{"formula": "La3PtGa5O14", "sg": "P321", "case": "holes", "xc": "HSE06 + SOC", "remark": "The holes are so heavy that they may hop rather than move in bands, which the calculation assumes", "thermoelectric power at 600 K and a carrier density of 1e+18 cm⁻³ [uV/K]": 753, "thermoelectric power at 600 K and a carrier density of 1e+19 cm⁻³ [uV/K]": 554, "thermoelectric power at 600 K and a carrier density of 1e+20 cm⁻³ [uV/K]": 355, "thermoelectric power at 600 K and a carrier density of 1e+21 cm⁻³ [uV/K]": 146}
{"formula": "GaMg2AgTe4", "sg": "No. 121", "case": "negative charge carriers (e⁻)", "xc": "r2SCAN + SOC", "thermoelectric power at 600 K and a carrier density of 1e+18 cm⁻³ [uV/K]": -522, "thermoelectric power at 600 K and a carrier density of 1e+19 cm⁻³ [uV/K]": -328, "thermoelectric power at 600 K and a carrier density of 1e+20 cm⁻³ [uV/K]": -159, "thermoelectric power at 600 K and a carrier density of 1e+21 cm⁻³ [uV/K]": -63}
{"formula": "Hf3Pt4Bi2Sb2", "sg": "I-42m", "case": "holes", "xc": "r2SCAN + SOC", "remark": "The undoped crystal's own electrons and holes change the coefficient by 10 μV/K or more up to 10¹⁸ per cm³ at 600 K and up to 10¹⁹ at 900 K, and the second set's often at heavier doping and lower temperature too. Those values, of which some even have their sign reversed, hang on the gap, and on giving electrons and holes the same relaxation time. HSE06 gives these bands a gap of 0.71 eV", "thermoelectric power at 600 K and a carrier density of 1e+18 cm⁻³ [uV/K]": 501, "thermoelectric power at 600 K and a carrier density of 1e+19 cm⁻³ [uV/K]": 420, "thermoelectric power at 600 K and a carrier density of 1e+20 cm⁻³ [uV/K]": 234, "thermoelectric power at 600 K and a carrier density of 1e+21 cm⁻³ [uV/K]": 87}
{"formula": "Ruddlesden-Popper Zr2Ba3S7", "sg": "No. 139", "case": "negative charge carriers (e⁻)", "xc": "r2SCAN + SOC", "remark": "The undoped crystal's own electrons and holes change the coefficient by 10 μV/K or more up to 10¹⁸ per cm³ at 900 K, and the second set's often at heavier doping and lower temperature too. Those values hang on the gap, and on giving electrons and holes the same relaxation time. r2SCAN usually makes a gap too narrow. HSE06 gives these bands a gap of 1.24 eV", "thermoelectric power at 600 K and a carrier density of 1e+18 cm⁻³ [uV/K]": -515, "thermoelectric power at 600 K and a carrier density of 1e+19 cm⁻³ [uV/K]": -319, "thermoelectric power at 600 K and a carrier density of 1e+20 cm⁻³ [uV/K]": -135}
{"formula": "BiSrBS4", "sg": "No. 12", "case": "holes", "xc": "r2SCAN + SOC", "thermoelectric power at 600 K and a carrier density of 1e+18 cm⁻³ [uV/K]": 595, "thermoelectric power at 600 K and a carrier density of 1e+19 cm⁻³ [uV/K]": 398, "thermoelectric power at 600 K and a carrier density of 1e+20 cm⁻³ [uV/K]": 210, "thermoelectric power at 600 K and a carrier density of 1e+21 cm⁻³ [uV/K]": 69}
{"formula": "PdAs2F12", "sg": "No. 2", "case": "negative charge carriers (e⁻)", "xc": "HSE06 + SOC", "remark": "The electrons are so heavy that they may hop rather than move in bands, which the calculation assumes", "thermoelectric power at 600 K and a carrier density of 1e+18 cm⁻³ [uV/K]": -787, "thermoelectric power at 600 K and a carrier density of 1e+19 cm⁻³ [uV/K]": -588, "thermoelectric power at 600 K and a carrier density of 1e+20 cm⁻³ [uV/K]": -389, "thermoelectric power at 600 K and a carrier density of 1e+21 cm⁻³ [uV/K]": -185}
{"formula": "Au2O3", "sg": "No. 43", "case": "negative charge carriers (e⁻)", "xc": "HSE06 + SOC", "thermoelectric power at 600 K and a carrier density of 1e+18 cm⁻³ [uV/K]": -674, "thermoelectric power at 600 K and a carrier density of 1e+19 cm⁻³ [uV/K]": -476, "thermoelectric power at 600 K and a carrier density of 1e+20 cm⁻³ [uV/K]": -284, "thermoelectric power at 600 K and a carrier density of 1e+21 cm⁻³ [uV/K]": -121}
{"formula": "CaAg2F8", "sg": "I422", "case": "holes", "xc": "r2SCAN + SOC", "thermoelectric power at 600 K and a carrier density of 1e+18 cm⁻³ [uV/K]": 811, "thermoelectric power at 600 K and a carrier density of 1e+19 cm⁻³ [uV/K]": 613, "thermoelectric power at 600 K and a carrier density of 1e+20 cm⁻³ [uV/K]": 416, "thermoelectric power at 600 K and a carrier density of 1e+21 cm⁻³ [uV/K]": 228}
{"formula": "Cs(NH3)NH2", "sg": "Pnma", "case": "electrons", "xc": "HSE06 + SOC", "thermoelectric power at 600 K and a carrier density of 1e+18 cm⁻³ [uV/K]": -471, "thermoelectric power at 600 K and a carrier density of 1e+19 cm⁻³ [uV/K]": -276, "thermoelectric power at 600 K and a carrier density of 1e+20 cm⁻³ [uV/K]": -109}
{"formula": "Sb2Se3", "sg": "No. 12", "case": "negative charge carriers (e⁻)", "xc": "r2SCAN + SOC", "remark": "The undoped crystal's own electrons and holes change the coefficient by 10 μV/K or more up to 10¹⁸ per cm³ at 600 K and up to 10¹⁹ at 900 K, and the second set's often at heavier doping and lower temperature too. Those values hang on the gap, and on giving electrons and holes the same relaxation time. r2SCAN usually makes a gap too narrow. HSE06 gives these bands a gap of 0.75 eV", "thermoelectric power at 600 K and a carrier density of 1e+18 cm⁻³ [uV/K]": -512, "thermoelectric power at 600 K and a carrier density of 1e+19 cm⁻³ [uV/K]": -358, "thermoelectric power at 600 K and a carrier density of 1e+20 cm⁻³ [uV/K]": -187, "thermoelectric power at 600 K and a carrier density of 1e+21 cm⁻³ [uV/K]": -46}
{"formula": "Bi2Ga4O9", "sg": "Pbam", "case": "electrons", "xc": "HSE06 + SOC", "thermoelectric power at 600 K and a carrier density of 1e+18 cm⁻³ [uV/K]": -562, "thermoelectric power at 600 K and a carrier density of 1e+19 cm⁻³ [uV/K]": -366, "thermoelectric power at 600 K and a carrier density of 1e+20 cm⁻³ [uV/K]": -184, "thermoelectric power at 600 K and a carrier density of 1e+21 cm⁻³ [uV/K]": -62}
{"formula": "AgPt2S4", "sg": "P2/m", "case": "electrons", "xc": "r2SCAN + SOC", "remark": "The undoped crystal's own electrons and holes change the coefficient by 10 μV/K or more up to 10¹⁸ per cm³ at 600 K and up to 10¹⁹ at 900 K, and the second set's often at heavier doping and lower temperature too. Those values hang on the gap, and on giving electrons and holes the same relaxation time. r2SCAN usually makes a gap too narrow. HSE06 gives these bands a gap of 1.12 eV", "thermoelectric power at 600 K and a carrier density of 1e+18 cm⁻³ [uV/K]": -435, "thermoelectric power at 600 K and a carrier density of 1e+19 cm⁻³ [uV/K]": -355, "thermoelectric power at 600 K and a carrier density of 1e+20 cm⁻³ [uV/K]": -183, "thermoelectric power at 600 K and a carrier density of 1e+21 cm⁻³ [uV/K]": -72}